First-principles data

gaseous CaMe2, name: dimethylcalcium | ωB97X-D3(BJ) | zero-point energy 1.780 eV
gaseous Ru(OMe), name: methoxoruthenium | ωB97X-D3(BJ) | zero-point energy 1.103 eV | lowest harmonic wavenumber 28 cm-1 | highest harmonic wavenumber 3070 cm-1
gaseous MoMe2⁻, sextet, anion of: dimethylmolybdenum | ωB97X-D3(BJ) (remark: a ground state's spin is unsure) | zero-point energy 1.782 eV
gaseous Ru(Me-amd)(CO)2⁺, singlet, cation of: dicarbonyl(N,N'-dimethylacetamidinato)ruthenium | ωB97X-D3(BJ) (remark: a ground state's spin is unsure) | zero-point energy 4.092 eV
gaseous VCl3(SMe)⁺, singlet, cation of: trichloro(methanethiolato)vanadium | ωB97X-D3(BJ) | zero-point energy 1.214 eV
gaseous GeHMe⁺, doublet, cation of: hydrido(methyl)germanium | ωB97X-D3(BJ) | zero-point energy 1.135 eV | lowest harmonic wavenumber 134 cm-1 | highest harmonic wavenumber 3203 cm-1
gaseous HfCl3(NSi2H6)⁺, doublet, cation of: trichloro(disilylamido)hafnium | ωB97X-D3(BJ) | zero-point energy 1.614 eV
gaseous BiBr2⁻, triplet, anion of: bismuth dibromide | ωB97X-D3(BJ) | zero-point energy 0.022 eV
gaseous SiCl2, name: silicon dichloride | ωB97X-D3(BJ) | zero-point energy 0.079 eV
gaseous InCl(OH)⁺, singlet, cation of: chloro(hydroxo)indium | ωB97X-D3(BJ) | zero-point energy 0.380 eV
gaseous BHBr2⁻, doublet, anion of: dibromoborane | ωB97X-D3(BJ) | zero-point energy 0.335 eV
gaseous PF5, name: phosphorus pentafluoride | ωB97X-D3(BJ) | zero-point energy 0.462 eV | lowest harmonic wavenumber 173 cm-1 | highest harmonic wavenumber 1024 cm-1
gaseous TaO(OH)3⁻, doublet, anion of: trihydroxooxotantalum | ωB97X-D3(BJ) (remark: the ion is at best metastable) | zero-point energy 1.105 eV | lowest harmonic wavenumber 105 cm-1 | highest harmonic wavenumber 3962 cm-1
gaseous PtBr2(CO)⁺, doublet, cation of: dibromo(carbonyl)platinum | ωB97X-D3(BJ) | zero-point energy 0.280 eV | lowest harmonic wavenumber 61 cm-1 | highest harmonic wavenumber 2325 cm-1
gaseous MoCl4(NH2), name: amidotetrachloromolybdenum | ωB97X-D3(BJ) | zero-point energy 0.881 eV | lowest harmonic wavenumber 59 cm-1 | highest harmonic wavenumber 3680 cm-1
gaseous GeOF⁻, singlet, anion of: fluorooxogermanium | ωB97X-D3(BJ) | zero-point energy 0.104 eV